Computed values

When a C atom (in C5H13OSi; bonded to 3 H and C; one of 2 alike) of the adsorbed product of the step O-SiMe2(NMe2)* + iPrOH → O-SiMe2(OiPr)* + HNMe2 (earlier: SiMe2(NMe2)2 binds at O-H and loses NMe2 as HNMe2) on (101)-oriented α-cristobalite SiO2 with a single-silanol surface concentration of 4.9 × 10¹⁴ cm⁻² (θ = 0.61 nm⁻²) is calculated with HSE06 ΔSCF on r²SCAN+rVV10 geometries (remark: not checked against measurements; the product may have lower forms), the core-level C 1s binding-energy shift (relative to C bonded to 3 H and C in gaseous iPrOH, a mean over 2 such atoms) is -0.12 eV.